Simulation summary

- InGaZnO4 in a low-density amorphous state at 4.75 g/cm³, O atom (neighbours Zn at 1.85 Å (which has 3 O), Ga at 1.86 Å (4 O), In at 2.19 Å (5 O)), pristine, quenched model 1, 1 eV broadening, energies calibrated against the measured ZnO peak: LAK with a full core hole on r2SCAN geometries (remark: such values missed their lab check; a learned potential made the glass) O K-edge XANES onset energy at σ = 0.25 Mb 531.75 eV, centre of gravity of the oxygen K-edge X-ray absorption spectrum over 528–548 eV 538.60 eV, position of the 1st of 4 absorption peaks at the O K edge 533.1 eV, O K-edge NEXAFS peak energy (2nd peak out of 4) 535.2 eV, hν at O K-edge XAS peak 3 of 4 541.1 eV, O K-edge XANES peak energy (peak 4 of 4) 546.0 eV